First-principles data

r2SCAN gives MgCdS2 (magnesium cadmium sulfide) in P-4m2, No. 115 (on the lattice of MgCdSe2) a B0 of 32 GPa. PET-OMat-S+D3(BJ) (machine-learned potential) gives La2CCl2 in P-3m1, No. 164 a B0 of 37 GPa. PBEsol gives diamond-cubic germanium in Fd-3m, No. 227 a B0 of 67 GPa. Measurements on it find a bulk modulus of 74.9 GPa (298 K). PBEsol gives Cs2MgGe (cesium magnesium germanide) in Cmcm, No. 63 (on the lattice of Cs2MgPb) a B0 of 6 GPa. PBEsol predicts that TaRhCu4 intermetallic in F-43m, No. 216 has a B0 of 221 GPa. MACE-MPA-0 (machine-learned potential) predicts that Ca5Cd4Sn intermetallic in P4/mmm, No. 123 has a B0 of 29 GPa. PBEsol gives CsAgBr2 (cesium silver bromide) in P4/nmm, No. 129 a B0 of 18 GPa. PBEsol predicts that NbIrSi (niobium iridium silicide) in Pnma, No. 62 has a B0 of 264 GPa. PBEsol gives AgTeO3 in P21/m a B0 of 79 GPa. rVV10 gives C18H15ClF3NO in P1 (remark: doubtful: the cell isn't fully relaxed) a B0 of 14 GPa. PBEsol predicts that KCsGe2As2 in P3m1, No. 156 has a B0 of 33 GPa. MACE-MPA-0 (machine-learned potential) gives Ru2CuAl in P2/m a B0 of 202 GPa. PET-OMAD-S (machine-learned potential) predicts that Ca4PS2Cl in I4/mmm, No. 139 has a B0 of 52 GPa. MACE-MPA-0 (machine-learned potential) predicts that PtCu5Co4 intermetallic in P3m1, No. 156 has a B0 of 162 GPa. PET-OMat-S (machine-learned potential) predicts that Cu5Fe intermetallic in Cmmm, No. 65 has a B0 of 141 GPa. PBEsol gives Cd3WN4 in I-42m a B0 of 130 GPa. PET-OMat-S (machine-learned potential) gives Y2CoIn8 in P4/mmm a B0 of 58 GPa. PET-MAD-S 1.6 (machine-learned potential) gives TiMoCSi in R3m, No. 160 a B0 of 180 GPa. MEAM (force field) predicts that MnFeNi6 in P4/mmm has a B0 of 180 GPa. PET-OMat-S (machine-learned potential) predicts that Fe2Pt2PdNi in P4mm has a B0 of 189 GPa. rev-vdW-DF2 predicts that In2Zn2O5 (indium zinc oxide) in P-3m1, No. 164 (on the lattice of Sc2Zn2O5) has a B0 of 114 GPa. r2SCAN gives BaLiSi in P63/mmc (remark: doubtful: it relaxed to a cell whose proportions differ from the given one's by over 8%) a B0 of 28 GPa. PBEsol predicts that VAg2 intermetallic in Immm, No. 71 (remark: not the ground state; doubtful) has a B0 of 153 GPa. PET-OMAD-S+D3(BJ) (machine-learned potential) gives GaAlS3 (gallium aluminum sulfide) in Cmc2_1, No. 36 a B0 of 53 GPa.